First-principles data

PBE run on NiAs-type VP, (10-10)-oriented surface, 5.3 Å thick film finished: calculated band gap = 0.00 eV
PBE run on Al1 As4 Ga1 In2 (Pmm2, #25), neutral In on the Al site (In_Al), 32-atom supercell, referenced to the pure elements finished: formation energy = 0.46 eV
PBE run on pyrite-type OsS2 (Pa-3), (001) surface, 11.3 Å film finished: ionization energy = 4.93 eV
PBE run on Ga1 P1 (R-3m, #166), (0001)-oriented surface, 19.3 Å thick film finished: work function = 4.56 eV; vs expt.: Ga1 P1 (F-43m): work function 4.7 eV
PBE0@PBE run on chalcopyrite AgGaS2, (110)-oriented surface, 4.1 Å thick film finished: electron affinity = 3.28 eV
optB88-vdW run on B2 PdAl (Pm-3m, #221), (110)-oriented surface, 8.6 Å thick film finished: density of states within about 0.2 eV of the Fermi level = 0.387 states/eV per atom
r2SCAN run on Co1 Ge1 Ru1 Si1 (P2_1, #4), (100)-oriented surface, 13.9 Å thick film (remark: doubtful: it includes the strain energy of another functional's geometry) finished: surface energy = 2.21 J/m2
PBE+D4 run on C1 In2 Te1 (R3m, #160), (11-20)-oriented surface, 4.0 Å thick film (remark: doubtful: it includes the strain energy of another functional's geometry) finished: surface energy = 0.58 J/m2
MACE-MPA-0 (machine-learned potential) run on Cd2Hg3Se2Te3 (Imm2) finished: formation energy = -0.33 eV/atom
r2SCAN run on ZrOs (Pm-3m), (110) surface, 11.6 Å film finished: surface energy = 2.57 J/m2
PBE run on TaSi5C6 (P3m1), N substituting for C (site 3 of 6), 1 in 24 finished: density of states within about 0.4 eV of the Fermi level = 0.205 states/eV per atom
AM05 run on 4H-Ge (P63/mmc), Sb substituting for Ge (site 1 of 2), 1 in 32 (remark: doubtful) finished: substitution energy = 0.56 eV
PBE run on CoAl (P63/mmc), (10-10) surface, 9.3 Å film (remark: doubtful: the cells may differ in a second way, such as a distortion that only some of them made, so their differences needn't come from the stated change) finished: net magnetic moment = 0.25 μB/atom
PBE run on Mn1 P1 Te3, substitutional Ge on the P site (Ge_P) in a sheet, sublattice concentration 1/6 finished: substitution energy = -0.61 eV
MACE-MPA-0 (machine-learned potential) run on Bi1 Mn1 (P6_3/mmc, #194), (10-10)-oriented surface, 14.9 Å thick film finished: surface energy = 0.72 J/m2
rev-vdW-DF2 run on Ga2 In2 S1 Se3 (P3m1, #156), neutral vacancy on the Se sublattice (V_Se) (site 3 of 3), 32-atom supercell, referenced to the pure elements (remark: doubtful: it includes the strain energy of another functional's geometry) finished: formation energy = 2.81 eV
MEAM (force field) run on Co (Fm-3m, #225), (111)-oriented surface, 16.0 Å thick film finished: surface energy = 2.09 J/m2; vs expt.: Co (Fm-3m): mean surface energy 1.95 J/m² (solid-vapour, near melting point)
HSE06 run on S2 W1 (P6_3/mmc, #194), sheet, 3 monolayers finished: calculated smallest direct gap = 2.350 eV; vs expt.: bulk S2 W1 (P63/mmc): smallest direct gap 1.98 eV (300 K, A exciton transition energy, exciton binding not added)
r2SCAN run on Sn5GeN8 (Pm) (remark: doubtful: the cell and its end members may not have kept one structure) finished: energy of mixing from Ge3N4 and Sn3N4 in the P63/m structure = 35.02 meV/atom
optB88-vdW run on Al7P3As2Sb2 (R3m), neutral Sb vacancy (site 1 of 2), 56-atom cell (remark: doubtful) finished: net spin moment of the cell = 0.979 μB
PBEsol run on ScAu2 (I4/mmm) finished: density of states within about 0.2 eV of the Fermi level = 0.351 states/eV per atom, mean Fermi velocity = 5.756 10⁵ m/s
PBE run on Si2 Ti1 Zr1, (010) film, thickness: approx. 14 Å, indexing: ordered cell, substitution: Nb for outermost Zr finished: density of states within about 0.2 eV of the Fermi level = 0.559 states/eV per atom
optB86b-vdW run on Mo1 O6 W1 (Pmc2_1, #26) (remark: doubtful: it includes the strain energy of another functional's geometry) finished: formation energy = -2.16 eV/atom
PW91 run on moissanite-6H (SiC), substitutional Bi on the Si site (Bi_Si) (site 1 of 3), sublattice concentration 1/24 finished: calculated widest gap near the Fermi level = 1.597 eV, calculated gap between filled and empty levels = 0.000 eV; vs expt.: undoped SiC (6H, P63mc): band gap 3.03 eV (300 K)